Computed values

crystal, symmetry, method, result
PdPtIn2, P4/mmm, DFT (r2SCAN), R at λ = 450 nm 47 %; R at λ = 550 nm 50 %; R at λ = 633 nm 52 %; R at λ = 650 nm 53 %
Sr2MgAg2, C2/c, DFT (r2SCAN), zz component of the Sr electric-field-gradient tensor in its principal axis system -2.34 ×10²¹ V/m²; Sr quadrupolar asymmetry parameter η_Q 0.94; modulus of the strontium nuclear quadrupole coupling e²Qq/h 17.3 MHz; highest zero-field quadrupole resonance frequency of the Sr nuclei 2.66 MHz; zz component of the Mg electric-field-gradient tensor in its principal axis system -0.63 ×10²¹ V/m²; Mg quadrupolar asymmetry parameter η_Q 0.54
HgAl2Te3S, P1, r2SCAN+rVV10, zz component of the S electric-field-gradient tensor in its principal axis system -7.30 ×10²¹ V/m²; S quadrupolar asymmetry parameter η_Q 0.35; modulus of the sulfur nuclear quadrupole coupling e²Qq/h 12.3 MHz; highest zero-field quadrupole resonance frequency of the S nuclei 6.25 MHz
YFe4Zn8, I4/mmm, DFT (r2SCAN), mean atomic volume 14.6 Å3/atom
CaZrO3, R3c, DFT (r2SCAN), m_n* parallel to the (001) plane 3.4 mₑ; c-axis electron effective mass 1.3 mₑ
MgSi, P21/m, DFT (r2SCAN), shear modulus of elasticity 36.3 GPa; Young's modulus (Y) 91.8 GPa; Poisson coefficient 0.27; D_calc 2.30 g/cm³; modulus of hydrostatic compression 63.9 GPa; A^U 0.33
NiPt, R-3m, DFT (r2SCAN), interband contribution to ε_2 at 3 eV 10; interband contribution to ε_2 at 5 eV 5.0
Cs3NaW2O8, P-3m1, DFT (r2SCAN), average net Bader charge per Cs atom 0.88 e; average net Bader charge per Na atom 0.91 e; average net Bader charge per W atom 2.86 e; average net Bader charge per O atom -1.16 e